Calculated properties

Task: estimate the DFT-PBEsol result for a (100)-oriented film of Zn2Ge3O8 (thickness ≈ 10 Å, indices referred to the ordered cell, Cd substituted for the outermost Zn).
Answer: ionization energy 4.9 eV

Task: estimate the AM05 result for the (10-10) surface of La6GaSn2 [P-62m] (14.1 Å film).
Answer: WF 1.6 eV

Task: estimate the mBEEF result for a (110) slab of AuRhNb [I4mm] (film 11.9 angstroms in thickness) (remark: doubtful: it includes the strain energy of another functional's geometry).
Answer: E_surf 1.5 J m-2

Q: What does SevenNet-0 (machine-learned potential) give for SnCu2P2 [P-3m1]?
A: The lowest optical-branch frequency at the BZ center (negative for an imaginary mode) is 91.49 cm^-1.

Task: estimate the PET-OMAD-S (machine-learned potential) result for Hg3CdMgTe5 [Imm2] (remark: without LO-TO splitting).
Answer: top zone-centre optical mode 255 cm^-1

Task: estimate the optB88-vdW result for silver incorporated on the gold sublattice (AgAu) in Bi3AuCa4 [P4/mmm] (1 out of 4) (remark: doubtful).
Answer: DOS within ~0.4 eV of EF 0.343 states/eV per atom

Task: estimate the DFT-r2SCAN result for zirconium incorporated on the tungsten sublattice (ZrW) (site 3 of 3) in W3Nb4C3N4 [P3m1] (x_Zr = 16.7%).
Answer: unit-cell parameter a 2.959 Å, lattice parameter c 20.09 Å, average distance from the dopant site to its 6 nearest neighbors 2.306 Å and per-atom volume change ΔV/V0 1.520 %

Q: What does DFT-r2SCAN give for Os2RuP12 [P-1]?
A: The mean atomic volume is 16 A^3/atom.

Task: estimate the DFT-r2SCAN result for a (110) slab of AlRbS2 [Ama2] (film 13.1 angstroms in thickness).
Answer: EA 2.3 eV

Q: What does DFT-PBEsol give for a (100) slab of In2Hf5 [C2/m] (film 6.3 angstroms in thickness)?
A: The mean distance to the closest neighbouring atom is 2.961 Å, the film thickness t from the outermost nuclear positions is 4.953 Å and the separation of the closest pair of atoms is 2.896 Å.

Q: What does PET-OMat-S+D3(BJ) (machine-learned potential) give for a (100) slab of Ca2MgSbBi [Cmc21] (film 9.4 angstroms in thickness)?
A: The E_surf is 1.0 J m-2.

Task: estimate the BEEF-vdW result for a sheet of TaMoReSe6 [Cm] (3 layers).
Answer: EA 4.5 eV